Task: estimate the HSE12 result for Mg3SSe2 (#156).
Answer: calculated energy gap 4.06 eV

Task: estimate the LDA+SOC result for A15-type V3Ge (+5.4% shear strain between [110] and [001]).
Answer: electronic density of states near the Fermi level (within about 0.2 eV) 1.453 states/eV per atom